Simulation summary

Within transition-state theory on rev-vdW-DF2//r²SCAN+rVV10, the reaction MoF5* + H2 → MoHF4* + HF on TiN(111) with the next layer's N sites all occupied by O, H on one in three O, and the product of MoF₆ reacting at O-H* to give O-MoF₅* and HF (10 Pa gas pressure, 0.93 nm² cell) (remark: not checked against measurements) is found to have an Arrhenius activation energy Ea with the adsorbed state as initial state, T = 250 °C of 1.52 eV, a log10 of the rate constant from the adsorbed state in s⁻¹ at 250 °C of -5.0, a log10 of the rate constant of the reverse reaction in s⁻¹ at 250 °C of 7.3 and a log10 of the reactive sticking coefficient at 250 °C of -17.3.
Within transition-state theory on HSE06-D3(BJ)//r²SCAN+rVV10, the reaction [C4H9S]* + HfCl4 → Cl* + [C4H9S]HfCl3* at a full inhibitor layer of butanethiol (bound by BuSH + OH* → C4H9S* + H2O; 3.8 per nm²) on surface-hydroxylated (1̄11)-oriented monoclinic HfO₂ carrying 2.3 terminally bound and 2.3 bridged OH per nm² (10 Pa gas pressure, 1.31 nm² cell) (remark: not checked against measurements; from a constrained structure, not a true saddle; the top may be a constrained point on the way into the layer; the top of the way in, as none of the reaction's own was located; with estimated vibrations) is found to have an Arrhenius activation energy Ea with the adsorbed state as initial state, T = 250 °C of 0.87 eV, a log10 of the rate constant from the adsorbed state in s⁻¹ at 250 °C of 5.6 and a log₁₀ of the forward reaction rate per surface site (s⁻¹) at 250 °C, back reaction ignored of 3.2.
The reaction O-H* + Ni(dmap)2 → O-Ni(dmap)* + Hdmap (Ni(dmap)2 = bis(1-dimethylamino-2-propoxo)nickel) on methylated amorphous SiO₂ with 2.8 Si-CH₃/nm² and 1.4 OH/nm² (model of SiOCH) (10 Pa gas pressure, 1.45 nm² cell) was studied in transition-state theory on optB88-vdW//r²SCAN+rVV10 (remark: r2SCAN+rVV10 missed its lab check on sticking probabilities; a lower path may exist; a spin crossing wasn't calculated; its electronic state is in doubt; one patch of a glass that a learned potential made; the slab may have a lower form), where its Arrhenius activation energy Ea with the adsorbed state as initial state, T = 250 °C equals 0.74 eV, its log10 of the rate constant from the adsorbed state in s⁻¹ at 250 °C equals 6.9, its log10 of the rate constant of the reverse reaction in s⁻¹ at 250 °C equals 12.5 and its log10 of the reactive sticking coefficient at 250 °C equals -1.4.